DFT results

Ga2S5 (C2/m, #12) was studied in rVV10, where its volume equals 22.0 Å3/atom. Ba2IrNi (R3m, #160) was studied in rVV10, where its volume equals 34.0 Å3/atom.